Calculated properties

Compound	System	Theory	Remark	Result
thermal ALD of Ni on Ni(111) from NiCp(NO), then CH3CH2I, then H2	doses: 10 Pa for 2 s then 100 Pa for 10 s then 100 Pa for 10 s, with 5 s purges	a mean-field microkinetic model on rev-vdW-DF2 (worse than guessing on published processes)	this model missed its lab check; may miss an oxide, with no Hubbard U; the model has no sink for the precursor's carbon, so any that stays limits growth; self-limited growth	net Ni GPC at 300 °C 3.0 atoms/nm²; net Ni GPC at 400 °C 3.5 atoms/nm²
thermal ALD of NiSi on Ni/Si-terminated NiSi(010) (axes b < a < c) from NiCp(NO), then SiH3N(CH3)2	doses: 10 Pa for 2 s then 100 Pa for 10 s, with 5 s purges	a mean-field microkinetic model on r2SCAN+rVV10//rev-vdW-DF2 (worse than guessing on published processes)	this model missed its lab check; growth from the precursor alone may be false; the model has no sink for the precursor's carbon, so any that stays limits growth; saturation is unsure, as dense layers rebuild the surface; no growth of NiSi, with solid Si3N4 favoured; that may be false, as this functional puts deposition too far uphill	net Ni GPC at 400 °C 0.022 atoms/nm²; net Si GPC at 400 °C 0.044 atoms/nm²